We ran TM on Ti₃Ga (Pmmn) and found that its electronic density of states near the Fermi level (within about 0.2 eV) is 0.847 states/eV per atom.
When a (100)-oriented surface of Co₃Si (I4/mmm) (film thickness 3.5 Å) is calculated with EV93, the electronic density of states near the Fermi level (within about 0.2 eV) is 1.162 states/eV per atom, the spin polarization near EF is -72.01 % and the maximum site-projected spin moment is 1.823 Bohr magnetons.
We ran DFT-HSE06 on a (010)-oriented surface of Fe₂Zr₃Si₄ (C2/m) (film thickness 5.8 Å) and found that its electronic density of states near the Fermi level (within about 0.2 eV) is 0.292 states/eV per atom, its spin polarization near EF is -6.31 % and its maximum site-projected spin moment is 3.009 Bohr magnetons.
When rocksalt neptunium nitride is calculated with r2SCAN-L, the electronic density of states near the Fermi level (within about 0.2 eV) is 2.180 states/eV per atom, the ⟨vF⟩ is 1.399 10⁵ m/s, the spin polarization near EF is 73.47 % and the maximum site-projected spin moment is 2.875 Bohr magnetons. When it is measured, the ordered moment is 1.4 μB (for Np).
We ran r2SCAN+D3(BJ) on In₂Ga₂BAs₅ (R3m) and found that its electronic density of states near the Fermi level (within about 0.2 eV) is 0.030 states/eV per atom.
When a (100)-oriented surface of VCo₄Ga₃ (I4/mmm) (film thickness 10.0 Å) is calculated with DFT-PBEsol, the electronic density of states near the Fermi level (within about 0.2 eV) is 0.729 states/eV per atom, the spin polarization near EF is 5.13 % and the maximum site-projected spin moment is 0.199 Bohr magnetons.
When the (010) surface of Pd2Cu3Ga8 (Cmmm) (6.1 Å film) is calculated with optPBE-vdW (remark: doubtful), the electronic density of states near the Fermi level (within about 0.2 eV) is 0.513 states/eV per atom.
We ran DFT (LDA) on the (110) surface of MoNi2Al (P4/mmm) (5.7 Å film) and found that its electronic density of states near the Fermi level (within about 0.2 eV) is 0.841 states/eV per atom.
When Ba2Pt2Al (R-3m) is calculated with DFT-r2SCAN, the electronic density of states near the Fermi level (within about 0.2 eV) is 0.675 states/eV per atom.
We ran DFT-r2SCAN on a slab model of the (100) surface of PtTe₅ (~10 Å thick, outermost Te replaced by S) and found that its electronic density of states near the Fermi level (within about 0.2 eV) is 0.380 states/eV per atom.
When Ti4TaRu (C2/m) is calculated with DFT (LDA), the electronic density of states near the Fermi level (within about 0.2 eV) is 1.225 states/eV per atom.
We ran DFT (LDA) on a (101)-oriented surface of NaPoSe₂ (I4₁/amd) (film thickness 10.7 Å) and found that its electronic density of states near the Fermi level (within about 0.2 eV) is 0.180 states/eV per atom.
We ran vdW-DF2 on a slab model of the (100) surface of Sc₂Ni₂In (~7 Å thick, indexed on the ordered crystal's axes, outermost Ni replaced by Fe) and found that its electronic density of states near the Fermi level (within about 0.2 eV) is 1.180 states/eV per atom, its spin polarization near EF is -35.77 % and its maximum site-projected spin moment is 2.302 Bohr magnetons.
We ran DFT-r2SCAN on a (110)-oriented surface of Ti₄Ru₅Si (P4/mmm) (film thickness 8.6 Å) (remark: doubtful) and found that its electronic density of states near the Fermi level (within about 0.2 eV) is 0.546 states/eV per atom.
We ran DFT-r2SCAN on the (110) surface of Ba2SrMg (P4/mmm) (15.3 Å film) and found that its electronic density of states near the Fermi level (within about 0.2 eV) is 1.293 states/eV per atom.
When the (100) surface of SrTiIr (P4/nmm) (8.6 Å film) is calculated with DFT-PBEsol, the electronic density of states near the Fermi level (within about 0.2 eV) is 1.214 states/eV per atom.
We ran DFT-HSE06 on a (010)-oriented surface of Fe₂Pt₃Al (Cmmm) (film thickness 11.7 Å) and found that its electronic density of states near the Fermi level (within about 0.2 eV) is 0.255 states/eV per atom, its spin polarization near EF is -25.03 % and its maximum site-projected spin moment is 3.503 Bohr magnetons.
We ran DFT-r2SCAN on TiNb₃C₂P₂ (P3m1) and found that its electronic density of states near the Fermi level (within about 0.2 eV) is 0.269 states/eV per atom.
We ran DFT-HSE06 on a (110)-oriented surface of V₅WRu₄ (P4/mmm) (film thickness 8.5 Å) and found that its electronic density of states near the Fermi level (within about 0.2 eV) is 0.607 states/eV per atom.
We ran DFT-PBEsol on a (101)-oriented surface of Pd₂AgCu₃ (P4/mmm) (film thickness 8.5 Å) and found that its electronic density of states near the Fermi level (within about 0.2 eV) is 0.373 states/eV per atom.
We ran DFT-HSE06 on a (001)-oriented surface of Au₅Zn₂Al₂ (C2/m) (film thickness 15.5 Å) and found that its electronic density of states near the Fermi level (within about 0.2 eV) is 0.215 states/eV per atom.
When a (010)-oriented surface of Cr₅Fe₃ (Cmmm) (film thickness 3.9 Å) is calculated with EV93 (remark: doubtful: the cells may be in different spin or electronic states, so their differences needn't come from the stated change), the electronic density of states near the Fermi level (within about 0.2 eV) is 1.086 states/eV per atom, the spin polarization near EF is -24.23 % and the maximum site-projected spin moment is 2.663 Bohr magnetons.
When GeSeTe (Pmm2) is calculated with DFT (LDA), the electronic density of states near the Fermi level (within about 0.2 eV) is 0.306 states/eV per atom, the ⟨vF⟩ is 6.651 10⁵ m/s, the Voigt–Reuss–Hill shear modulus is 17.05 GPa, the E_Hill is 44.29 GPa and the Poisson's ratio (Voigt–Reuss–Hill average) is 0.298.
We ran DFT-HSE06 on a (100)-oriented surface of LaScP (I4/mmm) (film thickness 4.2 Å) and found that its electronic density of states near the Fermi level (within about 0.2 eV) is 1.067 states/eV per atom.
We ran DFT-PBEsol on AuCuSnBi (P3m1) and found that its electronic density of states near the Fermi level (within about 0.2 eV) is 0.440 states/eV per atom.
When a (112̄0)-oriented surface of Rb₄PtAs₂ (R3̄m) (film thickness 11.6 Å) is calculated with AM05, the electronic density of states near the Fermi level (within about 0.2 eV) is 0.981 states/eV per atom.
When a (110)-oriented surface of Ta₅WC₆ (C2/m) (film thickness 8.9 Å) is calculated with r2SCAN+SOC, the electronic density of states near the Fermi level (within about 0.2 eV) is 0.378 states/eV per atom.
When Hf2MnIn (P4/mmm) is calculated with v2-sregTM, the electronic density of states near the Fermi level (within about 0.2 eV) is 0.343 states/eV per atom and the ⟨vF⟩ is 3.175 10⁵ m/s.
When a (101̄0)-oriented surface of Sc₂Mn₃Ge (P6₃/mmc) (film thickness 8.5 Å) is calculated with DFT-r2SCAN, the electronic density of states near the Fermi level (within about 0.2 eV) is 1.033 states/eV per atom, the spin polarization near EF is -14.66 % and the maximum site-projected spin moment is 3.791 Bohr magnetons.
When Y₂NiP (Amm2) is calculated with DFT-r2SCAN, the electronic density of states near the Fermi level (within about 0.2 eV) is 0.687 states/eV per atom and the ⟨vF⟩ is 2.645 10⁵ m/s.
We ran r2SCAN+SOC on a (110)-oriented surface of TiNb₂Mo₃ (Amm2) (film thickness 7.8 Å) and found that its electronic density of states near the Fermi level (within about 0.2 eV) is 1.134 states/eV per atom.
When a (010)-oriented surface of Y₆AsSe₅ (C2/m) (film thickness 18.1 Å) is calculated with r2SCAN+SOC, the electronic density of states near the Fermi level (within about 0.2 eV) is 0.450 states/eV per atom.